First-principles data

| crystal | space group | case | theory | result |
|---|---|---|---|---|
| ScMo2O6 | P21, no. 4 | - | r2SCAN+U | density 5.28 g/cm³; energy above competing phases 33 meV/atom |
| ordered AgMg2.5Cd1.5I9 | P321, no. 150 | (03-32) surface | r2SCAN+rVV10 | surface energy 0.22 J/m² |